{"compound": "GeTa2O7", "space_group": "P42/mmc", "method": "r²SCAN+rVV10", "volume [Å³/atom]": 13}
{"compound": "monoclinic V2TaO6", "space_group": "Pc", "method": "r²SCAN+U", "volume [Å³/atom]": 11}